Crystal, Symmetry, System, Functional, Remark, Result
MnFe2, Cmmm, -, revPBE, -, D(E) averaged from about 0.2 eV below to about 0.2 eV above EF 1.071 states/eV per atom; electron spin polarization in an energy window around EF 52.47 %; largest local magnetic moment (spin contribution) 2.321 μ_B
La₃Al, Pm-3m, -, DFT (LDA), -, D(E) averaged from about 0.2 eV below to about 0.2 eV above EF 1.193 states/eV per atom; average Fermi velocity 3.707 10⁵ m/s; GH 22.32 GPa; modulus of elasticity (Hill average) 57.47 GPa; second-order elastic constant C11 66.00 GPa; second-order elastic constant C12 34.56 GPa
TiS₂, P-3m1, "(0001) plane strained biaxially by +1.5%, remaining dimensions unchanged", GFN1-xTB (tight binding), doubtful: it relaxed to a cell whose proportions differ from the given one's by over 8%, D(E) averaged from about 0.2 eV below to about 0.2 eV above EF 0.402 states/eV per atom; average Fermi velocity 0.980 10⁵ m/s; strain energy 3.450 meV/atom; half-trace of the in-plane stress tensor (compression negative) 1.948 GPa
TaVN₂, P4/mmm, -, DFT-PBEsol, -, D(E) averaged from about 0.2 eV below to about 0.2 eV above EF 0.729 states/eV per atom; average Fermi velocity 4.915 10⁵ m/s
MoRuN, I-4m2, pressure: 4 GPa, r²SCAN+rVV10, -, D(E) averaged from about 0.2 eV below to about 0.2 eV above EF 0.779 states/eV per atom
CdGa₂As₂, Cmmm, -, PBE+D3(BJ), -, D(E) averaged from about 0.2 eV below to about 0.2 eV above EF 0.387 states/eV per atom
Nb₂CO, P-6m2, -, WC, -, D(E) averaged from about 0.2 eV below to about 0.2 eV above EF 0.126 states/eV per atom
RuIr, R-3m, on the lattice of RuNi, PW91, -, D(E) averaged from about 0.2 eV below to about 0.2 eV above EF 0.736 states/eV per atom; average Fermi velocity 8.404 10⁵ m/s
BaReO₃, P6₃/mmc, -, DFT-PBE, -, D(E) averaged from about 0.2 eV below to about 0.2 eV above EF 0.497 states/eV per atom
CoNbO4, Cmmm, at 15 GPa, WC, -, D(E) averaged from about 0.2 eV below to about 0.2 eV above EF 0.316 states/eV per atom
VSiC₂, P6₃mc, -1.5% [1-100] uniaxial strain, r²SCAN+rVV10, -, D(E) averaged from about 0.2 eV below to about 0.2 eV above EF 0.463 states/eV per atom
ordered Hf₀.₅Zr₀.₅C, R-3m, +0.8% isotropic strain within the (11-20) plane, DFT-PBEsol, -, D(E) averaged from about 0.2 eV below to about 0.2 eV above EF 0.151 states/eV per atom; average Fermi velocity 5.883 10⁵ m/s; strain energy 2.593 meV/atom; half-trace of the in-plane stress tensor (compression negative) 4.227 GPa